Formula  Symmetry  Method  ΔE<sub>f</sub> [eV atom⁻¹]
V<sub>8</sub>Cr<sub>2</sub>Mn  C2/m  r2SCAN meta-GGA  -0.01
Cs3Ca2Br7  I4/mmm  r2SCAN+rVV10  -2.22
MoFeNi<sub>6</sub>  P4/mmm  r2SCAN meta-GGA  -0.02
SrRhZn3  P4/nmm  r2SCAN meta-GGA  -0.38
FeCoAs6  C2/m  r2SCAN meta-GGA  -0.18
PbP<sub>2</sub>O<sub>7</sub>  P2<sub>1</sub>  r2SCAN meta-GGA  -1.94
K<sub>3</sub>Pu<sub>2</sub>O<sub>7</sub>  I4/mmm  r2SCAN meta-GGA  -2.56
CaAgIn<sub>2</sub>  Cmcm  r2SCAN meta-GGA  -0.44
GdAuTe<sub>2</sub>  P-42<sub>1</sub>m  r2SCAN+rVV10  -0.99
WMoSeS<sub>3</sub>  P3m1  r2SCAN+rVV10  -0.87
Ba<sub>2</sub>AlOsO<sub>6</sub>  Fm-3m  r2SCAN meta-GGA  -2.55
MnUCl<sub>6</sub>  P-31c  r2SCAN+U+rVV10  -1.90